Mg2VTaN4 (space group P2/m, #10), on the lattice of Mg2TiTaN4 by PBEsol → density of states N(E) averaged over approximately EF ± 0.2 eV 0.373 states/eV per atom, near-EF spin polarization 45.74 %, maximum spin magnetic moment on a single atom 1.003 μ_B